Calculations on Sr2CaPbTe4 (P2/m) (+0.5% uniaxial strain along [001]) with r2SCAN yield a longest distance from Pb to its first shell of neighbours of 3.281 Å and a mean transverse strain of -0.145 %.
Calculations on monoclinic Mg2PbS2Se2Sn (Cm) (under uniaxial strain of +2% in the [001] direction) with r2SCAN yield a longest distance from Pb to its first shell of neighbours of 3.249 Å and a mean transverse strain of -0.553 %.
Calculations on monoclinic Pb3S4Sn (C2/m) (+1.5% biaxial strain parallel to (001)) with r2SCAN yield a longest distance from Pb to its first shell of neighbours of 3.027 Å and a strain normal to the (001) plane of -1.051 %.
Calculations on monoclinic Ag2Br4Pb (C2/m) (+1.5% biaxial strain parallel to (010)) with PBEsol yield a longest distance from Pb to its first shell of neighbours of 3.033 Å and a strain normal to the (010) plane of -1.363 %.
With r2SCAN, we obtain for Pb2Cd2S3Te (Pm) (+4.5% uniaxial strain along [010]) a longest distance from Pb to its first shell of neighbours of 3.121 Å and a mean transverse strain of -1.402 %.
Calculations on orthorhombic lead bromide (under 4 GPa) with r2SCAN yield a longest distance from Pb to its first shell of neighbours of 3.149 Å and a change in volume of -11.65 %.
Calculations on BaPbLu4O8 (Amm2) (+1.5% biaxial strain in the (001) plane) with r2SCAN yield a longest distance from Pb to its first shell of neighbours of 2.393 Å and a strain normal to the (001) plane of -1.237 %.
With r2SCAN, we obtain for orthorhombic Ge5Pb3 (Amm2) (+0.75% biaxial strain parallel to (010)) a longest distance from Pb to its first shell of neighbours of 2.902 Å and a strain normal to the (010) plane of -0.586 %.
With r2SCAN, we obtain for orthorhombic Pb3S2Se2Sn (Cmmm) (under 4 GPa) a longest distance from Pb to its first shell of neighbours of 2.998 Å and a change in volume of -6.384 %.
Calculations on PbO (Imm2) (-0.8% biaxial strain in the (001) plane) with r2SCAN yield a longest distance from Pb to its first shell of neighbours of 2.631 Å and a strain normal to the (001) plane of 1.245 %.
With r2SCAN, we obtain for monoclinic PbS4Sn2Zn (Cm) (-3% biaxial strain parallel to (100)) a longest distance from Pb to its first shell of neighbours of 3.286 Å and a strain normal to the (100) plane of 3.628 %.
Calculations on CaPbHf2O6 (Imm2) (+3% biaxial strain in the (100) plane) with r2SCAN yield a longest distance from Pb to its first shell of neighbours of 2.633 Å and a strain normal to the (100) plane of -2.104 %.
With HSE06, we obtain for monoclinic CaPb2SnTe4 (P2/m) (under uniaxial strain of +1.2% in the [001] direction) a longest distance from Pb to its first shell of neighbours of 3.279 Å and a mean transverse strain of -0.366 %.
With r2SCAN, we obtain for orthorhombic BaPb3S4 (Cmmm) (under uniaxial strain of +0.8% in the [010] direction) a longest distance from Pb to its first shell of neighbours of 3.068 Å and a mean transverse strain of -0.098 %.
Calculations on monoclinic O8Pb2Ti3 (C2/m) (+0.5% biaxial strain parallel to (010)) with r2SCAN yield a longest distance from Pb to its first shell of neighbours of 2.349 Å and a strain normal to the (010) plane of -0.270 %.
With r2SCAN, we obtain for Pb5SnS2Te4 (Pm) (-2.4% biaxial strain in the (100) plane) a longest distance from Pb to its first shell of neighbours of 3.515 Å and a strain normal to the (100) plane of 3.181 %.